Computed values

formula & system & method & remark & result \\
\hline
thermal ALD of PtSi on Si-terminated PtSi(011) (axes b < a < c) from Pt(CH3)2(cod), then SiHCl3, then H2 & doses: 10 Pa for 2 s then 100 Pa for 10 s then 100 Pa for 10 s, with 5 s purges, cod: 1,5-cyclooctadiene & a mean-field microkinetic model on r²SCAN+rVV10//rev-vdW-DF2 (worse than guessing on published processes) & this model missed its lab check; growth from the precursor alone may be false; the model has no sink for the precursor's carbon, so any that stays limits growth; some by-products' volatility is assumed; no growth of PtSi; that may be false, as this functional puts deposition too far uphill & net Pt deposition per ALD cycle at 300 °C 0.00 atoms/nm²; net Si deposition per ALD cycle at 300 °C 0.00 atoms/nm² \\
three-step thermal ALD of Pt on the Pt(111) surface with sequential PtF$_{6}$, NH$_{3}$ and H$_{2}$ exposures & doses: 10 Pa for 2 s then 100 Pa for 10 s then 100 Pa for 10 s, with 5 s purges & a mean-field microkinetic model on rev-vdW-DF2 (worse than guessing on published processes) & this model missed its lab check; saturation is unsure, as dense layers rebuild the surface; by-products leave only because the model's crowding weakens their binding; self-limited growth & net Pt deposition per ALD cycle at 100 °C 3.2 atoms/nm² \\